Calculated properties

With WC, we obtain for CdSnGe$_2$Sb$_4$ in #8 a calculated band gap E$_g$ of 0.0 eV.
Calculations on Li8WO6 in R-3 (+3% biaxial strain in the (0001) plane, other dimensions held) with MACE-MPA-0 (machine-learned potential) yield a strain-induced change in total energy of 12.36 meV atom⁻¹ and a direction-averaged in-plane stress σ$_{ip}$ (positive for tension) of 6.790 GPa.
Calculations on wurtzite GaAs in P63mc (+3.6% uniaxial strain along [0001]) with PBE yield a lowest zone-center optical phonon frequency (negative if imaginary) of 58.82 1/cm.
Calculations on ordered Ta$_{0.5}$Nb$_{0.5}$C in #187 (+1.5% shear strain between [11-20] and [1-100]) with PBEsol yield a mean distance to the closest neighbouring atom of 2.250 angstrom, a d$_{min}$(C–first shell) of 2.248 angstrom and a maximum first-shell bond length around carbon of 2.265 angstrom.
Calculations on SnIn$_3$Cu$_4$ in #25 (+2.4% uniaxial strain along [001], other dimensions held) with PBE (remark: doubtful) yield a strain-induced change in total energy of 3.790 meV atom⁻¹.
Calculations on D1a Ni$_4$W with PBEsol yield a formation enthalpy of -0.1 eV per atom.
With PW91, we obtain for ordered InHf$_{0.5}$Zr$_{0.5}$Si in #164 a D(E) averaged from about 0.2 eV below to about 0.2 eV above E$_F$ of 0.736 states/eV per atom.
Calculations on In$_2$Sc$_2$YN$_5$ in #44 (+1.6% biaxial strain in the (001) plane) with HSE06 yield a calculated band gap E$_g$ of 2.4 eV.
Calculations on ordered YSc$_{0.5}$In$_{0.5}$N$_2$ in #119 (+3% biaxial strain in the (001) plane) with PW91 yield a calculated band gap E$_g$ of 0.8 eV.
Calculations on HfSSe in #156 (+4.5% shear strain between [1-100] and [0001]) with PBE+D3(BJ) (remark: without LO-TO splitting) yield a highest phonon wavenumber at q = 0 (without LO–TO splitting) of 305 1/cm.
With LDA, we obtain for TaLi$_7$O$_6$ in #146 (remark: doubtful) a CBM effective mass of 2.32 mₑ.
With PBEsol, we obtain for Nd₂AlGaO₆ in R3̄ (+1.5% biaxial strain in the (0001) plane) a strain along the (0001) plane normal of -0.928 %.
Calculations on WEuC$_2$ in #62 with PBE+U yield a magnetic moment of 1.7 μB per atom.
Calculations on ordered LiMg$_{0.5}$Cd$_{0.5}$ in #194 with PBE yield an atomic volume of 22 Å³/atom.
With AM05, we obtain for InBN$_2$ in #160 a calculated minimum direct band gap of 0.888 eV.
Calculations on In8P7As in Cm with rSCAN (remark: doubtful) yield a CBM effective mass of 0.22 mₑ.